Calculated properties

* triclinic ScSb3Te6 in P-1: r2SCAN+rVV10 formation energy -0.45 eV atom⁻¹